Formula	Space group	Method	Result
C16H22Cl6F2N2Sn	P-1	r2SCAN+rVV10	number of 2p electrons per nitrogen atom in filled states 3.5; DOS-weighted average of E − E$_{VBM}$ over occupied N 2p states -7.34 eV; number of 1s electrons per hydrogen atom in filled states 0.6; DOS-weighted average of E − E$_{VBM}$ over occupied H 1s states -5.49 eV; number of 5s electrons per tin atom in filled states 1.1; DOS-weighted average of E − E$_{VBM}$ over occupied Sn 5s states -8.20 eV
Ba$_2$CuZnCr$_2$F$_{14}$	C2/c, No. 15	r2SCAN+U	number of 5p electrons per barium atom in filled states 6.0; DOS-weighted average of E − E$_{VBM}$ over occupied Ba 5p states -10.28 eV; number of 3d electrons per copper atom in filled states 9.1; DOS-weighted average of E − E$_{VBM}$ over occupied Cu 3d states -3.40 eV; number of 3d electrons per zinc atom in filled states 10; DOS-weighted average of E − E$_{VBM}$ over occupied Zn 3d states -4.49 eV
SrRh$_2$Ga$_3$	Cmcm, No. 63	DFT (r2SCAN)	number of 4d electrons per rhodium atom in filled states 8.4; DOS-weighted average of E − E$_F$ over occupied Rh 4d states -2.65 eV; number of 4s electrons per gallium atom in filled states 1.1; DOS-weighted average of E − E$_F$ over occupied Ga 4s states -6.92 eV; number of 4p electrons per gallium atom in filled states 2.2; DOS-weighted average of E − E$_F$ over occupied Ga 4p states -3.20 eV
Ba$_8$CaB$_6$N$_{12}$	Pm$\bar{3}$m, No. 221	DFT (r2SCAN)	number of 5p electrons per barium atom in filled states 6.0; DOS-weighted average of E − E$_{VBM}$ over occupied Ba 5p states -11.85 eV; number of 2p electrons per boron atom in filled states 1.6; DOS-weighted average of E − E$_{VBM}$ over occupied B 2p states -2.91 eV; number of 2p electrons per nitrogen atom in filled states 4.5; DOS-weighted average of E − E$_{VBM}$ over occupied N 2p states -2.14 eV